Simulation summary

With r2SCAN molecular dynamics, we obtain for the recoil ejection of NH2 from the surface of Si(100)-(2×1), with one NH2 and one H on each dimer, and every NH2 on the same side of the row (kick along the outward normal to the group NH2 as a whole, which has 1 N-Si bond to the surface and whose N lies 0.61 Å below the highest atom, 1.18 nm² cell at 0 K, one trajectory after a recoil of 4.814 eV) a maximum atomic displacement in the slab as the NH$_{2}$ clears the surface of 0.39 Å. Calculations on a surface Ru atom (bonded to 6 Al and 4 Ru, and to F of the adsorbate; level with the adsorbate-free surface's top heavy atom) beside reacted CF (split into C (on Al and Ru) and F (on Al and Ru)) on clean RuAl(110) surface (coverage 1.00 per nm²) with PBEsol ΔSCF on r2SCAN+rVV10 geometries (remark: its lab check passed, but had no case like this; other products may be lower) yield a Ru 3d5/2 BE shift from the substrate signal of -0.13 eV. With r2SCAN ΔSCF on r2SCAN+rVV10 geometries, we obtain for a surface Al atom (bonded to 6 Ni and Al, and to N of the adsorbate; 0.3 Å above the adsorbate-free surface's top heavy atom; one of 2 alike) beside intact adsorbed Sn(NMe2)4 on clean NiAl(110) surface (coverage 1.08 per nm²) (remark: its lab check passed, but had no case like this; partly dissociated, with a bond stretched by over 18%; its calibration, in a metal, may not carry over) a binding energy of the Al 2p3/2 photoemission line (zero at the Fermi level, calibrated using one measured line) of 72.64 eV. Calculations on the reaction SiClF* → SiCl* + F* on Ni/Si-terminated NiSi(010) (axes b < a < c) with harmonic transition-state theory on optB88-vdW//rev-vdW-DF2 (remark: the same calculation in rev-vdW-DF2 missed its lab check on barriers) yield a log10 of the forward rate coefficient in s⁻¹ at 200 °C of 8.5, a log10 of the forward rate coefficient in s⁻¹ at 300 °C of 9.2, a log10 of the forward rate coefficient in s⁻¹ at 400 °C of 9.7 and a log10 k$_{b}$ (s⁻¹ per site, unit coverages) at 300 °C of 6.4. With r2SCAN ΔSCF on r2SCAN+rVV10 geometries, we obtain for an Al atom (in AlCl3HHfO2; bonded to 2 O, and to 2 O of the surface) of the adsorbed product of the step Al-O-H* + HfCl4 → Al-O-HfCl3* + HCl (earlier: AlMe3 monomer binds at O-H and loses Me as CH4, then H2O replaces the grafted group's Me with OH, releasing CH4 (twice)) on (101) face of alpha-cristobalite SiO$_{2}$ carrying 4.9 hydroxyls per square nanometre as single silanols (coverage 0.61 per nm²) (remark: not checked against measurements; the product may have lower forms) an aluminum 2p3/2 core-electron binding energy shift (ΔCEBE) from Al bonded to 3 C in an isolated Al(CH₃)₃ molecule of 0.90 eV, an initial-state part of the Al 2p3/2 shift (relative to Al bonded to 3 C in gaseous AlMe3) of 1.39 eV and a final-state (screening) part of the Al 2p3/2 shift (relative to Al bonded to 3 C in gaseous AlMe3) of -0.49 eV. With r2SCAN, we obtain for silicon at the (10-11)[1-210] symmetric tilt grain boundary in hcp ruthenium (most stable site, one solute atom per 0.66 nm²) a smallest Si-Ru spacing around the Si solute of 2.50 Å, a Bader charge of solute Si of 0.40 e and a Voronoi volume of the Si solute of 12.9 Å³. With harmonic transition-state theory on r2SCAN+rVV10//rev-vdW-DF2, we obtain for the reaction Rh(acac)(cod)* → Rh(cyclo[CH2CH2CHCHCH2CHCHCH])(acac)* + H* on Rh(111) precovered with 5.1 H per nm² (1.57 nm² cell, acac: acetylacetonate, cod: 1,5-cyclooctadiene) (remark: the same calculation in rev-vdW-DF2 missed its lab check on clean surfaces' barriers; the slab's lower magnetic state isn't used; may be too fast, as any rise to the separated fragments isn't counted) a log10 of the forward rate coefficient in s⁻¹ at 200 °C of 5.3, a log10 of the forward rate coefficient in s⁻¹ at 300 °C of 6.6 and a log10 of the forward rate coefficient in s⁻¹ at 400 °C of 7.5. Calculations on interstitial W in YAG (Y3Al5O12) (space group Ia-3d) with G0W0@r2SCAN + r2SCAN relaxation energies (remark: a lower state may be missing; spin-orbit coupling matters here, and is left out; less sure for a partly filled d or f shell; a charge may not be stable; the host's gap may be too narrow; not converged with the cell's size; not checked against measurements) yield a (+/0) thermodynamic transition level above the valence band edge of 5.47 eV. Calculations on the reaction Et2S → C4H9S* + H* (by C-H scission, on the surface's metal atoms; Et2S = diethyl sulfide) on bare TiN(100) (1.16 nm² cell) with rev-vdW-DF2//r2SCAN+rVV10 (remark: r2SCAN+rVV10 missed its lab check on barriers) yield an activation barrier from the adsorbed state of 1.65 eV and an E$_{TS}$ − E(separated reactants) of 0.71 eV. Calculations on the interstitial-type Frank partial dislocation in BP (space group F-43m, No. 216) (Burgers vector 1/3⟨111⟩, line along ⟨110⟩, fault plane (111), lowest core structure found, dipole array with cores 16 Å apart) with HSE06 on r2SCAN geometries (remark: not checked against measurements; the cell has little or no gap, so it may not be converged) yield a total energy per unit length of dislocation line, E$_{core}$ + E$_{el}$ + E$_{SF}$, B/P core average of 2.260 eV/Å. With optB88-vdW//rev-vdW-DF2, we obtain for the reaction Ti(N(CH3)2)4(g) + 3 [Al(CH3)2Cl]2(g) + 5/2 H2(g) → Al3Ti(s) + 3 Al(CH3)Cl2(g) + 4 CH3NCH2(g) + 9 CH4(g) (remark: this method missed its lab check, putting depositions too far uphill) a ΔE$_{elec}$ of reaction of 4.20 eV, a Gibbs reaction energy at 200 °C, all gases at 1 bar each of -1.92 eV, a Gibbs reaction energy at 300 °C, all gases at 1 bar each of -3.16 eV and a Gibbs reaction energy at 400 °C, all gases at 1 bar each of -4.37 eV. Calculations on the gas-phase dissociation ZnMe(OSiMe3)⁻ → Zn(OSiMe3) + CH3⁻ with ωB97M-V//ωB97X-D3(BJ) (remark: not checked against measurements; the ion is at best metastable) yield an energy change on dissociation at 0 K of 3.18 eV. With RPBE, we obtain for Si on N's site in rock-salt ZrN (space group Fm-3m) (remark: not checked against measurements) a one third of the trace of the isotropic elastic dipole tensor, Tr(P)/3 (positive if the defect expands the lattice) of 21.7 eV. Calculations on an O atom (bonded to 2 In and 1 Ga at 1.89 to 2.13 Å) in amorphous mixed oxide of indium, gallium and zinc in the atomic proportions 4:1:1 (defect-free, quenched sample 1) with r2SCAN with semicore states (remark: such values missed their lab check; a learned potential made the glass) yield a ¹⁷O QCC (C_Q) of 5.74 MHz. With RPBE//rev-vdW-DF2, we obtain for the reaction SiCl2F2* → SiCl2F* + F* on Si-terminated tetragonal WSi2(112) (remark: not checked against measurements) a ΔE$_{rxn}$ (species adsorbed separately) of -1.14 eV. Calculations on CH$_{2}$CCHC(CH$_{2}$)OH adspecies on the Si-terminated (011) surface of PtSi (cell axes b < a < c) with RPBE//rev-vdW-DF2 (remark: the same calculation in rev-vdW-DF2 missed its lab check on binding energies) yield a harmonic Gibbs free energy of adsorption at 10 Pa and 200 °C of -0.52 eV, a harmonic Gibbs free energy of adsorption at 10 Pa and 300 °C of -0.23 eV and a harmonic Gibbs free energy of adsorption at 10 Pa and 400 °C of 0.06 eV.